DFT-PBEsol run on MoPt2Se4Te2 (space group C2/m) finished: net magnetic moment μ = 0.25 Bohr magnetons per atom